1. stannite Cu2CdSiTe4: derived from AMSET without the carriers' screening of phonons (r2SCAN's bands fitted to HSE06's, with spin-orbit coupling), and from the phonons' Boltzmann equation (r2SCAN+rVV10) maximum p-type thermoelectric figure of merit at 600 K (κ_L scaled from 300 K) 0.492
2. Sr5Sn2P6 in Pbam: derived from AMSET without the carriers' screening of phonons (r2SCAN's bands fitted to HSE06's, with spin-orbit coupling), and from the phonons' Boltzmann equation (r2SCAN+rVV10) maximum p-type thermoelectric figure of merit at 600 K (κ_L scaled from 300 K) 0.288
3. BiTaO4 in Pnna, orthorhombic: derived from AMSET without the carriers' screening of phonons (r2SCAN's bands fitted to HSE06's, with spin-orbit coupling), and from the phonons' Boltzmann equation (r2SCAN+rVV10) maximum p-type thermoelectric figure of merit at 600 K (κ_L scaled from 300 K) 0.124
4. beta-AgGaO2: derived from AMSET without the carriers' screening of phonons (r2SCAN's bands fitted to HSE06's, with spin-orbit coupling), and from the phonons' Boltzmann equation (r2SCAN) maximum p-type thermoelectric figure of merit at 600 K (κ_L scaled from 300 K) 0.15
5. Cd2SiS4 in I-42m, tetragonal: derived from AMSET without the carriers' screening of phonons (r2SCAN's bands fitted to HSE06's, with spin-orbit coupling), and from the phonons' Boltzmann equation (r2SCAN+rVV10) maximum p-type thermoelectric figure of merit at 600 K (κ_L scaled from 300 K) 0.108
6. hexagonal antiperovskite Ba3BiN: derived from AMSET without the carriers' screening of phonons (r2SCAN's bands fitted to HSE06's, with spin-orbit coupling), and from the phonons' Boltzmann equation (r2SCAN+rVV10) maximum p-type thermoelectric figure of merit at 600 K (κ_L scaled from 300 K) 0.324
7. Th3PN3 in R3m, temperature: 600, bands: hse06, carriers: holes, doping: 19: derived from AMSET without the carriers' screening of phonons (r2SCAN's bands fitted to HSE06's, with spin-orbit coupling), and from the phonons' Boltzmann equation (r2SCAN) maximum p-type thermoelectric figure of merit at 600 K (κ_L scaled from 300 K) 0.094
8. Cu3VTe4 in P-43m, cubic: derived from AMSET without the carriers' screening of phonons (r2SCAN's bands fitted to HSE06's, with spin-orbit coupling), and from the phonons' Boltzmann equation (r2SCAN) maximum p-type thermoelectric figure of merit at 600 K (κ_L scaled from 300 K) 0.55
9. CsPN2 in Cmce, orthorhombic, temperature: 600, bands: hse06, carriers: holes, doping: 19: derived from AMSET without the carriers' screening of phonons (r2SCAN's bands fitted to HSE06's, with spin-orbit coupling), and from the phonons' Boltzmann equation (r2SCAN) maximum p-type thermoelectric figure of merit at 600 K (κ_L scaled from 300 K) 0.082
10. HgZn3Se4 in Pmn21, orthorhombic: derived from AMSET without the carriers' screening of phonons (r2SCAN's bands fitted to HSE06's, with spin-orbit coupling), and from the phonons' Boltzmann equation (r2SCAN) maximum p-type thermoelectric figure of merit at 600 K (κ_L scaled from 300 K) 0.27
11. Zn3Te2Se in Cc: derived from AMSET without the carriers' screening of phonons (r2SCAN's bands fitted to HSE06's, with spin-orbit coupling), and from the phonons' Boltzmann equation (r2SCAN+rVV10) maximum p-type thermoelectric figure of merit at 600 K (κ_L scaled from 300 K) 0.144
12. HgZnSeS in R3m: derived from AMSET without the carriers' screening of phonons (r2SCAN's bands fitted to HSE06's, with spin-orbit coupling), and from the phonons' Boltzmann equation (r2SCAN+rVV10) maximum p-type thermoelectric figure of merit at 600 K (κ_L scaled from 300 K) 0.615
13. Ag2Ga2TeS3 in C2, monoclinic: derived from AMSET without the carriers' screening of phonons (r2SCAN's bands fitted to HSE06's, with spin-orbit coupling), and from the phonons' Boltzmann equation (r2SCAN) maximum p-type thermoelectric figure of merit at 600 K (κ_L scaled from 300 K) 0.61
14. BeSnP2 in I-42d, tetragonal: derived from AMSET without the carriers' screening of phonons (r2SCAN's bands fitted to HSE06's, with spin-orbit coupling), and from the phonons' Boltzmann equation (r2SCAN+rVV10) maximum p-type thermoelectric figure of merit at 600 K (κ_L scaled from 300 K) 0.13
15. KTiPSe5 in C2/m, monoclinic: derived from AMSET without the carriers' screening of phonons (r2SCAN's bands fitted to HSE06's, with spin-orbit coupling), and from the phonons' Boltzmann equation (r2SCAN+rVV10) maximum p-type thermoelectric figure of merit at 600 K (κ_L scaled from 300 K) 0.44
16. Cd4Se3S in Pmn21, orthorhombic: derived from AMSET without the carriers' screening of phonons (r2SCAN's bands fitted to HSE06's, with spin-orbit coupling), and from the phonons' Boltzmann equation (r2SCAN+rVV10) maximum p-type thermoelectric figure of merit at 600 K (κ_L scaled from 300 K) 0.182